DFT results

hydroxylated (101) face of α-cristobalite SiO$_2$ with 4.9 OH nm⁻² present as single silanols, band of the rock of CH3 bonded to Si (mixed with the antisymmetric Si-C stretch of CH3 bonded to Si; the 3rd highest in wavenumber of 3 such; 2 modes per cell) at the reacting site before the step O-SiMe3* + Si2Cl6 → O-Si(SiCl3)Cl2* + SiMe3Cl (earlier: SiMe3(NMe2) binds at O-H and loses NMe2 as HNMe2; SiCl3 = trichlorosilyl), 1.6 nm² supercell; r²SCAN+rVV10 (remark: less sure, as it couples to atoms that were held); fraction of the band's vibrational character from the assigned motion: 58 %